First-principles data

Calculations on one NH3 molecule on free-standing graphene with a six-atom hole (one ring) (dissociated and chemisorbed) with RPBE-D3(0) on r2SCAN+rVV10 geometries (remark: one such state, which may not be the lowest) yield a size of the largest atomic moment that opposes the main one (in its PAW sphere) of 0.51 μB and a size of the largest atomic moment (in its PAW sphere) of 0.51 μB.
Calculations on an O atom (bonded to 1 In and 2 Ga; 3.07 Å from the defect) (the lower in coupling of 2 such) at an O vacancy (charge 0; the missing O was bonded to 1 Ga and 2 Zn; nearest metals Ga at 1.4 Å, Zn at 1.8 Å, Ga at 2.9 Å, Zn at 3.1 Å and Ga at 3.8 Å) in InGaZnO4 (amorphous, low density, 5.53 g/cm³) with r2SCAN meta-GGA (remark: such values missed their lab check; a learned potential made the glass) yield a quadrupole coupling C_Q of ¹⁷O of 5.04 MHz and a field-gradient asymmetry η of 0.40.
With r2SCAN+rVV10, we obtain for a free-standing (100) slab of polar orthorhombic (Pca21) Hf0.5Zr0.5O2 with 4 cation layers (P ∥ c, alternating Hf/Zr planes, 2 H2O(ads)/26 Å² on each face) (remark: not checked against measurements) a surface stress along the cell's 5.04 Å edge (positive if tensile) of -0.09 N/m, a surface stress perpendicular to the cell's 5.04 Å edge (positive if tensile) of -1.40 N/m and a magnitude of the shear surface stress along the cell's 5.04 Å edge of 0.40 N/m.
With r2SCAN-D4//ωB97X-D3(BJ), we obtain for the gas-phase dissociative electron attachment e⁻ + Ru(CO)4(CNMe) → Ru(CO)4⁻ + CNMe (CNMe: methyl isocyanide) (remark: not checked against measurements) a thermochemical threshold energy at 0 K of -0.38 eV.
Calculations on the fourth intermediate in the aqueous cleavage of the Si-N bond of Si(NH2)3-NHSiH3 (a cluster model of silicon nitride) by acid hydrolysis with H3O⁺ (3 further explicit waters, etchant at 1 mol/L, associative path; at this point: adduct) with ωB97M-V/SMD//B3LYP-D4 yield a Si-N Wiberg bond order (bond to the leaving group) of 0.67, an intrinsic atomic orbital charge on the central Si of 1.74 e and an intrinsic atomic orbital charge on the leaving N of -1.19 e.
With HSE06 hybrid DFT, we obtain for a C dangling bond with three Si neighbors and an added F atom near the polar 4H-SiC/SiO2 interface in model 3 (interface 2 (SiO2 on the carbon face, (000-1), of 4H-SiC), 0.9 Å into the 4H-SiC) (remark: one site in one model) a net spin moment (charge state 0) of 0.00 μB, a length of the F atom's shortest bond, to C (charge state 0) of 1.427 Å and an intrinsic atomic orbital (IAO) charge of the F atom (charge state 0) of -0.33 e.
Calculations on the gas-phase dissociation SnH2(NMe3) → SnH2 + NMe3 with B2GP-PLYP-D3(BJ)//ωB97X-D3(BJ) (remark: not checked against measurements) yield a bond dissociation energy at 0 K of 1.11 eV.
With r2SCAN meta-GGA, we obtain for the growth-type intrinsic stacking fault (I1) on (0001) in Hf in P6_3/mmc (3% compressive strain normal to the plane, including the work done against the constant normal stress) (remark: rough) an expansion normal to the fault of 0.05 Å.
Calculations on the reaction Si-C + H2O → Si-OH + H-C of one molecule with one Si-C bond in hydrogenated amorphous silicon carbide (SiC:H) with 42% H (modelled as Si40C44H60) (lowest found in a search over such bonds) with rev-vdW-DF2 on r2SCAN+rVV10 geometries (remark: barely checked against measurements; the glass is a bond-switching model; probably about 0.2 eV too low, to judge by coupled cluster on molecules) yield a transition-state energy (relative to the free gas and the empty glass) of 1.10 eV.
With PBE0-D3(BJ)//ωB97X-D3(BJ), we obtain for the gas-phase dissociation Zn(OH)(Me-amd) → Zn(OH) + Me-amd (Me-amd: N,N'-dimethylacetamidinato) (remark: not checked against measurements) a bond dissociation energy at 0 K of 3.50 eV.
Calculations on the CF3CH(CF2)OH⁺ + F + 2e⁻ channel in electron ionization of gaseous (CF3)2CHOH (parent molecule: hexafluoroisopropanol) with CCSD(T)//ωB97X-D3(BJ) yield a thermochemical threshold energy at 0 K of 13.72 eV.
With DD-PBE0 on HSE06 geometries, we obtain for a substitutional Cr impurity at the Ga site in β-Ga2O3 (charge +2, spin 1/2, on the Ga site with 4 O at a mean 1.84 Å, about Cs symmetry, nucleus: Ga with 4 O at 1.82 to 1.92 Å, 3.06 Å from the atom with the most spin, mean of 2 alike) a quadrupole coupling eQVzz/h of ⁶⁹Ga of 36.5 MHz and a net spin on the atom (in its Voronoi cell) of 0.005 electrons.
With harmonic transition-state theory on RPBE//rev-vdW-DF2, we obtain for the reaction CH3C(CH2)CH2* → tmm* + H* on Mo(111) (tmm: trimethylenemethane) a log10 of the forward rate constant in s⁻¹ (200 °C) of 8.9, a log10 of the forward rate constant in s⁻¹ (300 °C) of 9.5, a log10 of the forward rate constant in s⁻¹ (400 °C) of 9.9 and a log10 of the backward rate constant in s⁻¹ (300 °C, per site at unit coverages) of 5.1.
With r2SCAN ΔSCF on r2SCAN+rVV10 geometries, we obtain for an N atom (bonded to H and 2 C) of intact adsorbed pyrrole on Al2O3(0001) (α phase, clean surface) (surface coverage 0.73 nm⁻²) (remark: not checked against measurements) a core-level N 1s binding-energy shift (relative to N bonded to H and 2 C in gaseous pyrrole) of -0.29 eV, an initial-state part of the N 1s shift (relative to N bonded to H and 2 C in gaseous pyrrole) of 0.78 eV and a final-state (screening) part of the N 1s shift (relative to N bonded to H and 2 C in gaseous pyrrole) of -1.07 eV.
Calculations on HfCl4 adsorbed on a full inhibitor layer of acetic acid (bound by AcOH + OH* → C2H3O2* + H2O; 6.7 per nm²), less one molecule per cell, on amorphous HfO2 with 6.7 OH per nm² (1.19 nm² cell) with rev-vdW-DF2//r2SCAN+rVV10 (remark: not checked against measurements; one patch of a glass that a learned potential made) yield a molecular adsorption energy (negative if bound) of -1.39 eV.
Calculations on the reaction Pt(MeCp)Me3 → C9H15Pt* + H* (dissociative adsorption) on Ru(0001) with an ordered (2×2) adlayer of hcp-site O at θ = 1/4 (in-plane supercell area 1.01 nm²) with transition-state theory on rev-vdW-DF2//r2SCAN+rVV10 (remark: r2SCAN+rVV10 missed its lab check on barriers) yield a log10 of the rate constant of crossing the barrier in s⁻¹ (from the adsorbed state, 100 °C) of 1.5, a log10 of the rate constant of crossing the barrier in s⁻¹ (from the adsorbed state, 200 °C) of 3.8, a log10 of the rate constant of crossing the barrier in s⁻¹ (from the adsorbed state, 300 °C) of 5.3 and a log10 of the rate constant of crossing the barrier in s⁻¹ (from the adsorbed state, 400 °C) of 6.4.